Formula  Symmetry  Method  Result
Ni2ScSi2  #129  r2SCAN  interband part of Im ε(ω) at a photon energy of 3 eV 14; interband part of Im ε(ω) at a photon energy of 5 eV 7.4
AlGaPt2La  #119  r2SCAN  interband part of Im ε(ω) at a photon energy of 3 eV 11; interband part of Im ε(ω) at a photon energy of 5 eV 7.1
GaAgSr2  #11  r2SCAN  interband part of Im ε(ω) at a photon energy of 3 eV 6.8; interband part of Im ε(ω) at a photon energy of 5 eV 3.0
PtNi2  #63  r2SCAN  interband part of Im ε(ω) at a photon energy of 0.5 eV 112; interband part of Im ε(ω) at a photon energy of 0.75 eV 51; interband part of Im ε(ω) at a photon energy of 1 eV 42; interband part of Im ε(ω) at a photon energy of 1.25 eV 40; interband part of Im ε(ω) at a photon energy of 1.5 eV 35; interband part of Im ε(ω) at a photon energy of 2 eV 23
Rh3Ca2P2  #12  r2SCAN  interband part of Im ε(ω) at a photon energy of 0.5 eV 50; interband part of Im ε(ω) at a photon energy of 0.75 eV 47; interband part of Im ε(ω) at a photon energy of 1 eV 29; interband part of Im ε(ω) at a photon energy of 1.25 eV 22; interband part of Im ε(ω) at a photon energy of 1.5 eV 17; interband part of Im ε(ω) at a photon energy of 2 eV 13
Ga12AuLa4  #229  r2SCAN  interband part of Im ε(ω) at a photon energy of 0.5 eV 96; interband part of Im ε(ω) at a photon energy of 0.75 eV 77; interband part of Im ε(ω) at a photon energy of 1 eV 49; interband part of Im ε(ω) at a photon energy of 1.25 eV 46; interband part of Im ε(ω) at a photon energy of 1.5 eV 43; interband part of Im ε(ω) at a photon energy of 2 eV 29
Al3CuHf2  #166  r2SCAN  interband part of Im ε(ω) at a photon energy of 0.5 eV 55; interband part of Im ε(ω) at a photon energy of 0.75 eV 47; interband part of Im ε(ω) at a photon energy of 1 eV 27; interband part of Im ε(ω) at a photon energy of 1.25 eV 23; interband part of Im ε(ω) at a photon energy of 1.5 eV 23; interband part of Im ε(ω) at a photon energy of 2 eV 18
TiVNi6  P-6m2  r2SCAN  interband part of Im ε(ω) at a photon energy of 3 eV 22; interband part of Im ε(ω) at a photon energy of 5 eV 7.8
Rh3MgC  #221  r2SCAN  interband part of Im ε(ω) at a photon energy of 3 eV 14; interband part of Im ε(ω) at a photon energy of 5 eV 5.7
Ru5TiSc2Si2  #127  r2SCAN  interband part of Im ε(ω) at a photon energy of 3 eV 22; interband part of Im ε(ω) at a photon energy of 5 eV 12
CaReN2  P4/mmm  r2SCAN  interband part of Im ε(ω) at a photon energy of 3 eV 8.9; interband part of Im ε(ω) at a photon energy of 5 eV 2.9
Al2Zn2Li5  #164  r2SCAN  interband part of Im ε(ω) at a photon energy of 0.5 eV 62; interband part of Im ε(ω) at a photon energy of 0.75 eV 18; interband part of Im ε(ω) at a photon energy of 1 eV 9.9; interband part of Im ε(ω) at a photon energy of 1.25 eV 7.3; interband part of Im ε(ω) at a photon energy of 1.5 eV 9.7; interband part of Im ε(ω) at a photon energy of 2 eV 5.1
W4AlS8  #216  r2SCAN  interband part of Im ε(ω) at a photon energy of 0.5 eV 3.2; interband part of Im ε(ω) at a photon energy of 0.75 eV 0.31; interband part of Im ε(ω) at a photon energy of 1 eV 0.03; interband part of Im ε(ω) at a photon energy of 1.25 eV 3.4; interband part of Im ε(ω) at a photon energy of 1.5 eV 0.15; interband part of Im ε(ω) at a photon energy of 2 eV 2.9
RuMg2Y  #63  r2SCAN  interband part of Im ε(ω) at a photon energy of 0.5 eV 59; interband part of Im ε(ω) at a photon energy of 0.75 eV 53; interband part of Im ε(ω) at a photon energy of 1 eV 30; interband part of Im ε(ω) at a photon energy of 1.25 eV 21; interband part of Im ε(ω) at a photon energy of 1.5 eV 21; interband part of Im ε(ω) at a photon energy of 2 eV 18
AlTi7N8  Fm-3m  r2SCAN  interband part of Im ε(ω) at a photon energy of 0.5 eV 109; interband part of Im ε(ω) at a photon energy of 0.75 eV 28; interband part of Im ε(ω) at a photon energy of 1 eV 9.3; interband part of Im ε(ω) at a photon energy of 1.25 eV 5.7; interband part of Im ε(ω) at a photon energy of 1.5 eV 4.8; interband part of Im ε(ω) at a photon energy of 2 eV 2.6
GaPt6Mg5  #71  r2SCAN  interband part of Im ε(ω) at a photon energy of 0.5 eV 41; interband part of Im ε(ω) at a photon energy of 0.75 eV 21; interband part of Im ε(ω) at a photon energy of 1 eV 21; interband part of Im ε(ω) at a photon energy of 1.25 eV 19; interband part of Im ε(ω) at a photon energy of 1.5 eV 18; interband part of Im ε(ω) at a photon energy of 2 eV 16
NiLaAs  #187  r2SCAN  interband part of Im ε(ω) at a photon energy of 3 eV 9.4; interband part of Im ε(ω) at a photon energy of 5 eV 8.0
PtCoLa4  #15  r2SCAN  interband part of Im ε(ω) at a photon energy of 0.5 eV 70; interband part of Im ε(ω) at a photon energy of 0.75 eV 47; interband part of Im ε(ω) at a photon energy of 1 eV 33; interband part of Im ε(ω) at a photon energy of 1.25 eV 25; interband part of Im ε(ω) at a photon energy of 1.5 eV 19; interband part of Im ε(ω) at a photon energy of 2 eV 16
Zn16PdCa2  #160  r2SCAN  interband part of Im ε(ω) at a photon energy of 3 eV 12; interband part of Im ε(ω) at a photon energy of 5 eV 4.8
Ga2Ni3Mn  #123  r2SCAN  interband part of Im ε(ω) at a photon energy of 0.5 eV 82; interband part of Im ε(ω) at a photon energy of 0.75 eV 44; interband part of Im ε(ω) at a photon energy of 1 eV 31; interband part of Im ε(ω) at a photon energy of 1.25 eV 22; interband part of Im ε(ω) at a photon energy of 1.5 eV 15; interband part of Im ε(ω) at a photon energy of 2 eV 11
Ru5PdAl6  Immm  r2SCAN  interband part of Im ε(ω) at a photon energy of 0.5 eV 69; interband part of Im ε(ω) at a photon energy of 0.75 eV 23; interband part of Im ε(ω) at a photon energy of 1 eV 13; interband part of Im ε(ω) at a photon energy of 1.25 eV 8.1; interband part of Im ε(ω) at a photon energy of 1.5 eV 6.1; interband part of Im ε(ω) at a photon energy of 2 eV 7.2
LaMoPO  P4/nmm  r2SCAN  interband part of Im ε(ω) at a photon energy of 0.5 eV 6.0; interband part of Im ε(ω) at a photon energy of 0.75 eV 4.7; interband part of Im ε(ω) at a photon energy of 1 eV 5.4; interband part of Im ε(ω) at a photon energy of 1.25 eV 5.8; interband part of Im ε(ω) at a photon energy of 1.5 eV 7.1; interband part of Im ε(ω) at a photon energy of 2 eV 16
Mg15Cu  P-6m2  r2SCAN  interband part of Im ε(ω) at a photon energy of 3 eV 2.8; interband part of Im ε(ω) at a photon energy of 5 eV 0.60
AlTa3B8  #191  r2SCAN  interband part of Im ε(ω) at a photon energy of 3 eV 14; interband part of Im ε(ω) at a photon energy of 5 eV 9.6